Computed values

[r2SCAN+U] V3O3(PO4) in R3m, rhombohedral: total magnetic moment per atom = 0.55 μB/atom